Simulation summary

At the scalar-relativistic PBE0 level, a neutral Ar atom interacting with a neutral Sb atom in vacuum (lowest potential curve found, separated-atom asymptote set to zero) (remark: not checked against measurements) shows a pair interaction energy at an interatomic distance of 0.6 Å of 975.5 eV, a pair interaction energy at an interatomic distance of 0.7 Å of 580.8 eV, a pair interaction energy at an interatomic distance of 0.8 Å of 361.6 eV, a pair interaction energy at an interatomic distance of 0.9 Å of 237.0 eV, a pair interaction energy at an interatomic distance of 1 Å of 160.7 eV and a pair interaction energy at an interatomic distance of 1.1 Å of 111.1 eV. According to scalar-relativistic ωB97M-V, an isolated pair of neutral Ca and Bi atoms (lowest electronic state found, relative to the separate atoms) (remark: not checked against measurements) has a pair interaction energy at an interatomic distance of 0.3 Å of 9458.1 eV, a pair interaction energy at an interatomic distance of 0.35 Å of 6369.1 eV, a pair interaction energy at an interatomic distance of 0.4 Å of 4397.4 eV, a pair interaction energy at an interatomic distance of 0.45 Å of 3123.3 eV, a pair interaction energy at an interatomic distance of 0.5 Å of 2287.0 eV and a pair interaction energy at an interatomic distance of 0.6 Å of 1303.8 eV. At the scalar-relativistic PBE0 level, a neutral C atom interacting with a neutral Sr atom in vacuum (lowest potential curve found, separated-atom asymptote set to zero) (remark: not checked against measurements) shows a pair interaction energy at an interatomic distance of 0.4 Å of 953.4 eV, a pair interaction energy at an interatomic distance of 0.45 Å of 691.0 eV, a pair interaction energy at an interatomic distance of 0.5 Å of 513.6 eV, a pair interaction energy at an interatomic distance of 0.6 Å of 301.7 eV, a pair interaction energy at an interatomic distance of 0.7 Å of 184.7 eV and a pair interaction energy at an interatomic distance of 0.8 Å of 112.8 eV. At the scalar-relativistic ωB97M-V level, a neutral Ca atom interacting with a neutral Fe atom in vacuum (lowest potential curve found, separated-atom asymptote set to zero) (remark: not checked against measurements) shows a pair interaction energy at an interatomic distance of 0.5 Å of 992.6 eV, a pair interaction energy at an interatomic distance of 0.6 Å of 531.6 eV, a pair interaction energy at an interatomic distance of 0.7 Å of 287.2 eV, a pair interaction energy at an interatomic distance of 0.8 Å of 163.8 eV, a pair interaction energy at an interatomic distance of 0.9 Å of 97.94 eV and a pair interaction energy at an interatomic distance of 1 Å of 60.53 eV. At the scalar-relativistic Hartree-Fock level, a neutral Be atom interacting with a neutral Pd atom in vacuum (lowest potential curve found, separated-atom asymptote set to zero) (remark: not checked against measurements) shows a pair interaction energy at an interatomic distance of 0.125 Å of 8473.1 eV, a pair interaction energy at an interatomic distance of 0.15 Å of 6140.0 eV, a pair interaction energy at an interatomic distance of 0.2 Å of 3624.4 eV, a pair interaction energy at an interatomic distance of 0.25 Å of 2341.5 eV, a pair interaction energy at an interatomic distance of 0.3 Å of 1557.3 eV and a pair interaction energy at an interatomic distance of 0.35 Å of 1060.8 eV. At the scalar-relativistic MP2 level, a neutral Ti atom interacting with a neutral Sb atom in vacuum (lowest potential curve found, separated-atom asymptote set to zero) (remark: not checked against measurements) shows a pair interaction energy at an interatomic distance of 0.25 Å of 11428.1 eV, a pair interaction energy at an interatomic distance of 0.3 Å of 7378.6 eV, a pair interaction energy at an interatomic distance of 0.35 Å of 4973.2 eV, a pair interaction energy at an interatomic distance of 0.4 Å of 3488.9 eV, a pair interaction energy at an interatomic distance of 0.5 Å of 1888.0 eV and a pair interaction energy at an interatomic distance of 0.6 Å of 1052.1 eV. According to scalar-relativistic PBE0, a neutral Be atom interacting with a neutral Ni atom in vacuum (lowest potential curve found, separated-atom asymptote set to zero) (remark: not checked against measurements) has a pair interaction energy at an interatomic distance of 0.8 Å of 43.18 eV, a pair interaction energy at an interatomic distance of 0.9 Å of 24.77 eV, a pair interaction energy at an interatomic distance of 1 Å of 14.38 eV, a pair interaction energy at an interatomic distance of 1.1 Å of 8.293 eV, a pair interaction energy at an interatomic distance of 1.2 Å of 4.576 eV and a pair interaction energy at an interatomic distance of 1.3 Å of 2.243 eV. According to scalar-relativistic CCSD(T), a neutral Te atom interacting with a neutral Os atom in vacuum (lowest potential curve found, separated-atom asymptote set to zero) (remark: not checked against measurements; lacks spin-orbit coupling, which matters here) has a pair interaction energy at an interatomic distance of 1.2 Å of 131.0 eV, a pair interaction energy at an interatomic distance of 1.3 Å of 85.30 eV, a pair interaction energy at an interatomic distance of 1.4 Å of 54.29 eV, a pair interaction energy at an interatomic distance of 1.5 Å of 33.70 eV, a pair interaction energy at an interatomic distance of 1.6 Å of 20.23 eV and a pair interaction energy at an interatomic distance of 1.8 Å of 5.814 eV. According to scalar-relativistic PBE0, a neutral Ne atom interacting with a neutral Ga atom in vacuum (lowest potential curve found, separated-atom asymptote set to zero) (remark: not checked against measurements) has a pair interaction energy at an interatomic distance of 0.45 Å of 841.8 eV, a pair interaction energy at an interatomic distance of 0.5 Å of 617.7 eV, a pair interaction energy at an interatomic distance of 0.6 Å of 354.2 eV, a pair interaction energy at an interatomic distance of 0.7 Å of 217.3 eV, a pair interaction energy at an interatomic distance of 0.8 Å of 134.3 eV and a pair interaction energy at an interatomic distance of 0.9 Å of 80.97 eV. At the scalar-relativistic CCSD(T) level, a neutral Ba atom interacting with a neutral Os atom in vacuum (lowest potential curve found, separated-atom asymptote set to zero) (remark: not checked against measurements; lacks spin-orbit coupling, which matters here) shows a pair interaction energy at an interatomic distance of 2 Å of 0.181 eV and a pair interaction energy at an interatomic distance of 2.2 Å of -1.480 eV. According to scalar-relativistic Hartree-Fock, a neutral Al atom interacting with a neutral I atom in vacuum (lowest potential curve found, separated-atom asymptote set to zero) (remark: not checked against measurements) has a pair interaction energy at an interatomic distance of 1.2 Å of 59.68 eV, a pair interaction energy at an interatomic distance of 1.3 Å of 41.87 eV, a pair interaction energy at an interatomic distance of 1.4 Å of 29.01 eV, a pair interaction energy at an interatomic distance of 1.5 Å of 19.58 eV, a pair interaction energy at an interatomic distance of 1.6 Å of 12.68 eV and a pair interaction energy at an interatomic distance of 1.8 Å of 4.139 eV. According to scalar-relativistic r2SCAN, an isolated pair of neutral O and Y atoms (lowest electronic state found, relative to the separate atoms) (remark: not checked against measurements) has a pair interaction energy at an interatomic distance of 1 Å of 38.48 eV, a pair interaction energy at an interatomic distance of 1.1 Å of 19.94 eV, a pair interaction energy at an interatomic distance of 1.2 Å of 8.801 eV, a pair interaction energy at an interatomic distance of 1.3 Å of 1.878 eV, a pair interaction energy at an interatomic distance of 1.4 Å of -2.478 eV and a pair interaction energy at an interatomic distance of 1.5 Å of -5.148 eV.